{"compound": "MgHgZnTe3", "space_group": "Imm2", "method": "HSE", "density [g/cm^3]": 5.712, "mean NN distance [Å]": 2.742, "lattice parameter a [Å]": 4.507, "lattice constant b [Å]": 4.519, "c lattice constant [Å]": 19.21, "average distance from the Te site to its 4 nearest neighbors [Å]": 2.768}
{"compound": "Gd4BiSbC4", "space_group": "P4/mmm", "method": "GGA-PBEsol", "density [g/cm^3]": 8.445, "mean NN distance [Å]": 2.569, "lattice parameter a [Å]": 3.578, "c lattice constant [Å]": 15.47, "average distance from the C site to its 4 nearest neighbors [Å]": 2.351}
{"compound": "NaCuBi2O2Se2", "space_group": "P-4m2", "method": "HSE", "density [g/cm^3]": 7.803, "mean NN distance [Å]": 2.496, "lattice parameter a [Å]": 4.003, "c lattice constant [Å]": 9.223, "average distance from the Na site to its 8 nearest neighbors [Å]": 2.742}
{"compound": "CSe2", "space_group": "P-3m1, trigonal", "method": "r2SCAN+rVV10", "density [g/cm^3]": 5.591, "mean NN distance [Å]": 2.252, "lattice parameter a [Å]": 3.088, "c lattice constant [Å]": 6.111, "shortest interatomic distance involving C [Å]": 2.252}
{"compound": "ZnMn2TiO6", "space_group": "R3, rhombohedral", "method": "GGA-PBEsol", "density [g/cm^3]": 5.360, "mean NN distance [Å]": 1.906, "lattice parameter a [Å]": 4.978, "c lattice constant [Å]": 13.82, "average distance from the Zn site to its 6 nearest neighbors [Å]": 2.137}
{"compound": "CaIn2GeO6", "space_group": "R-3, rhombohedral", "system": "R-3 site ordering, fraction of unlike pairs = 20%", "method": "r²SCAN", "density [g/cm^3]": 6.203, "mean NN distance [Å]": 1.992, "lattice parameter a [Å]": 5.494, "c lattice constant [Å]": 26.93}
{"compound": "Y5As", "space_group": "R-3m, rhombohedral", "method": "r²SCAN", "density [g/cm^3]": 4.489, "mean NN distance [Å]": 3.204, "lattice parameter a [Å]": 3.810, "c lattice constant [Å]": 45.84, "average distance from the As site to its 6 nearest neighbors [Å]": 2.798}
{"compound": "ZrTe", "space_group": "P63mc", "method": "r²SCAN", "density [g/cm^3]": 6.312, "mean NN distance [Å]": 2.858, "lattice parameter a [Å]": 3.747, "c lattice constant [Å]": 9.466, "shortest interatomic distance involving Zr [Å]": 2.858}
{"compound": "Ni4AgSn", "space_group": "C2/m", "method": "GGA-PBEsol", "density [g/cm^3]": 9.964, "mean NN distance [Å]": 2.559, "lattice parameter a [Å]": 8.370, "lattice constant b [Å]": 3.571, "c lattice constant [Å]": 5.421, "interaxial angle β in the conventional cell [°]": 108.4}
{"compound": "Bi4Se3Te3", "space_group": "R3m, rhombohedral", "method": "r2SCAN+D3(BJ)", "density [g/cm^3]": 7.590, "mean NN distance [Å]": 3.012, "lattice parameter a [Å]": 4.263, "c lattice constant [Å]": 60.71, "mean radius of the first coordination shell around the selenium site [Å]": 3.048}
{"compound": "SrNiCu4", "space_group": "P-6m2, hexagonal", "method": "r²SCAN", "density [g/cm^3]": 7.267, "mean NN distance [Å]": 2.561, "lattice parameter a [Å]": 5.157, "c lattice constant [Å]": 3.974, "average distance from the Ni site to its 6 nearest neighbors [Å]": 2.475}
{"compound": "Ba4TaNbO9", "space_group": "P3c1, trigonal", "method": "r²SCAN", "density [g/cm^3]": 6.201, "mean NN distance [Å]": 2.137, "lattice parameter a [Å]": 6.198, "c lattice constant [Å]": 15.57, "mean radius of the first coordination shell around the barium site [Å]": 2.684}
{"compound": "Cd3Hg2Se4Te", "space_group": "Imm2, orthorhombic", "method": "r²SCAN", "density [g/cm^3]": 6.476, "mean NN distance [Å]": 2.672, "lattice parameter a [Å]": 4.420, "lattice constant b [Å]": 22.03, "c lattice constant [Å]": 6.224, "average distance from the Hg site to its 4 nearest neighbors [Å]": 2.687}
{"compound": "Lu6Al2O", "space_group": "Fm-3m", "method": "r²SCAN", "density [g/cm^3]": 9.342, "mean NN distance [Å]": 2.530, "lattice parameter a [Å]": 9.268, "average distance from the Al site to its 12 nearest neighbors [Å]": 3.277}
{"compound": "Nb2Cu3Ir", "space_group": "P6_3/mmc, hexagonal", "method": "GGA-PBEsol", "density [g/cm^3]": 11.32, "mean NN distance [Å]": 2.531, "lattice parameter a [Å]": 4.798, "c lattice constant [Å]": 8.365, "average distance from the Ir site to its 6 nearest neighbors [Å]": 2.523}
{"compound": "Tl2SbBi", "space_group": "P-4m2", "method": "r²SCAN", "density [g/cm^3]": 7.804, "mean NN distance [Å]": 2.932, "lattice parameter a [Å]": 4.808, "c lattice constant [Å]": 6.806, "average distance from the Tl site to its 4 nearest neighbors [Å]": 2.946}